At the GGA-PBEsol level, the band of the bend of CH bonded to two C and two Ta (mixed with the bend of CH bonded to two C and Ta; C-C stretch of CH bonded to two C and Ta; the 4th highest in wavenumber of 9 such; 2 modes per cell) at the reacting site after the step RuCp2 → Ru(C5H5)* + C5H5* on bare tantalum (110) substrate (1.2 nm² supercell) (remark: not checked against measurements; the product may have lower forms) shows an infrared intensity (per cell, field normal to the surface) of 0.8 km/mol.